First-principles data

| formula | symmetry | system | functional | magnetic moment of Ca at the transition state [μ_B] | saddle-point relaxation volume [Å^3] | minimum Ca-N distance at the transition state [Å] | minimum Ca-Ti distance at the transition state [Å] |
|---|---|---|---|---|---|---|---|
| tetragonal dititanium nitride | P42/mnm, No. 136 | vacancy-assisted calcium migration, on Ti's site, paired with a vacancy of Ti | r2SCAN | 0 | 6.7 | 2.22 | 2.82 |